Calculated properties

1. W2Ba3O9 in R-3c, substitutional Rh on the W site (RhW), 1 of 4 replaced: PBEsol M_tot per cell 3 μ_B, highest spin magnetic moment among all atomic sites 1.020 μ_B
2. Fe3Sr4LiO12 in Im-3m, neutral O self-interstitial (O_{i}), 40-atom supercell: HSE06 (remark: doubtful) M_tot per cell 20 μ_B
3. ZnCa5O6 in C2/m, substitutional Na on the Ca site (NaCa) (site 3 of 3), 1 of 20 replaced: WC (remark: doubtful: the moment doesn't fit the electron count, so bands are partly filled on this k-mesh) M_tot per cell 0.726 μ_B, highest spin magnetic moment among all atomic sites 0.046 μ_B
4. InS in Pnnm, substitutional Ti on the In site (TiIn), doped with 25% titanium: LDA M_tot per cell 0.976 μ_B, highest spin magnetic moment among all atomic sites 0.574 μ_B
5. Na5InS4 in P21/m, neutral Na vacancy (site 3 of 4), 40-atom cell: PBEsol (remark: doubtful) M_tot per cell 0.277 μ_B, highest spin magnetic moment among all atomic sites 0.022 μ_B
6. 2H-SiC in P63mc, substitutional H on the Si site (HSi), 1 of 24 replaced: PBEsol M_tot per cell 1 μ_B, highest spin magnetic moment among all atomic sites 0.300 μ_B
7. IrCa4O6 in R-3c, substitutional Y on the Ca site (YCa) (8-fold site), 1 of 16 replaced: PBEsol M_tot per cell 3 μ_B, highest spin magnetic moment among all atomic sites 0.383 μ_B
8. CdRaSbF in P4/nmm, neutral missing F atom (VF), 32-atom supercell: HSE06 (remark: doubtful) M_tot per cell 0.500 μ_B, highest spin magnetic moment among all atomic sites 0.015 μ_B
9. CuAcTeO6 in P312, neutral Ac self-interstitial (Ac_{i}), 27-atom supercell: r2SCAN (remark: doubtful: two programs disagree under PBEsol) M_tot per cell 3 μ_B
10. LaSr2NaS4 in P2/m, neutral missing S atom (VS) (next to 1 La, 2 Na and 3 Sr), 32-atom supercell: r2SCAN+D4 (remark: doubtful: the moment doesn't fit the electron count, so bands are partly filled on this k-mesh) M_tot per cell 1.046 μ_B, highest spin magnetic moment among all atomic sites 0.054 μ_B
11. PoO2 in Fm-3m, Bi substituting for Po, 1 in 16: HLE16 M_tot per cell 1 μ_B, highest spin magnetic moment among all atomic sites 0.135 μ_B
12. MoLi2NaF6 in R-3, substitutional Br on the F site (BrF), 1 of 24 replaced: r2SCAN M_tot per cell 12 μ_B, highest spin magnetic moment among all atomic sites 1.979 μ_B
13. AlGaIn4N6 in R3, substitutional C on the N site (CN) (next to 4 In), 1 of 12 replaced: r2SCAN M_tot per cell 0.997 μ_B, highest spin magnetic moment among all atomic sites 0.403 μ_B
14. Hf4S5Se3 in P3m1, substitutional Sc on the Hf site (ScHf) (site 2 of 4), 1 of 12 replaced: OFR2 (remark: doubtful) M_tot per cell 0.099 μ_B, highest spin magnetic moment among all atomic sites 0.014 μ_B
15. NbCo4Ni in F-43m, neutral Nb-on-Ni antisite, 24-atom cell: PBEsol (remark: doubtful) M_tot per cell 10.14 μ_B
16. BeCd3Te4 in I-42m, Au substituting for Cd (site 1 of 2), 1 in 15: TASK (remark: doubtful: the moment doesn't fit the electron count, so bands are partly filled on this k-mesh) M_tot per cell 0.743 μ_B, highest spin magnetic moment among all atomic sites 0.146 μ_B
17. MgCd2Zn3Se6 in P3m1, neutral Cd vacancy (site 2 of 2), 36-atom cell: r2SCAN (remark: doubtful: the moment doesn't fit the electron count, so bands are partly filled on this k-mesh) M_tot per cell 0.814 μ_B, highest spin magnetic moment among all atomic sites 0.116 μ_B
18. CsCr5Se8 in C2/m, neutral Cr interstitial, 28-atom cell: r2SCAN M_tot per cell 36 μ_B, highest spin magnetic moment among all atomic sites 3.843 μ_B
19. pyrochlore Ru2Lu2O7, substitutional Mo on the Ru site (MoRu), 1 of 8 replaced: HSEsol M_tot per cell 14 μ_B, highest spin magnetic moment among all atomic sites 1.395 μ_B
20. CrKO2 in P63/mmc, neutral missing O atom (VO), 32-atom supercell: PBEsol (remark: not the ground state) M_tot per cell 24 μ_B, highest spin magnetic moment among all atomic sites 2.570 μ_B
21. hexagonal Gd2O3 in P-3m1, substitutional N on the O site (NO) (6-fold site), 1 of 18 replaced: PBEsol (remark: doubtful) M_tot per cell 83 μ_B, highest spin magnetic moment among all atomic sites 6.838 μ_B
22. Ta2AlScO8 in P2/m, neutral missing O atom (VO) (next to 2 Sc and 1 Ta), 24-atom supercell: optB86b-vdW (remark: doubtful) M_tot per cell 0.500 μ_B, highest spin magnetic moment among all atomic sites 0.212 μ_B
23. powellite (MoCaO4), substitutional Lu on the Ca site (LuCa), doped with 12.5% lutetium: WC (remark: doubtful: the moment doesn't fit the electron count, so bands are partly filled on this k-mesh) M_tot per cell 0.865 μ_B, highest spin magnetic moment among all atomic sites 0.250 μ_B
24. CuSrF4 in I4/mcm, neutral missing Cu atom (VCu), 24-atom supercell: r2SCAN+rVV10 M_tot per cell 3 μ_B, highest spin magnetic moment among all atomic sites 1.228 μ_B